a-SiO₂ (4.1 OH/nm²), band of the bend of OH bonded to Si (mixed with the motion of the slab's own bonds; the 3rd highest in wavenumber of 3 such; one mode per cell) at the reacting site before the step O-H* + SiMe3(OEt) → O-SiMe2(OEt)* + CH4, 1.5 nm² cell / rev-vdW-DF2 (remark: such values missed their lab check in r2SCAN+rVV10; one small patch, and a learned potential made the glass; less sure, as it couples to atoms that were held) / harmonic wavenumber: 818 cm-1